Simulation summary

formula, functional, interface energy [J/m²]
"Hf5Si3 on Si(110), with segregated W", r2SCAN, 0.68
interface between CrP2 and GaN(0001), r2SCAN, 1.71
interface between Cr and BAs(110), r2SCAN, 1.61
interface between Ni2Si and BP(001), r2SCAN, 1.30
interface between GdSi2 and ZnO(000-1), r2SCAN, -4.01
Y3Ge5 on 6H-SiC(0001), r2SCAN, 1.50
interface between TiPt3 and Ge(111), r2SCAN, 0.65
"interface between ZrSi2 and Si(001), with interfacial Al", r2SCAN, 0.99
interface between Ni2Si and SiGe(001), r2SCAN, 1.24
interface between TaB and c-BN(001), r2SCAN, 4.22
interface between CoSn2 and diamond(001), r2SCAN, 4.05
Cr3Ge on InAs(110), r2SCAN, 1.47
interface between MoSi2 and 4H-SiC(000-1), r2SCAN, 2.49
interface between RhTe2 and β-Ga2O3(100), r2SCAN, 1.11
interface between Be5Au and Ga2AsSb(001), r2SCAN, 0.78
interface between PtSi and AlGaSb2(110), r2SCAN, 0.20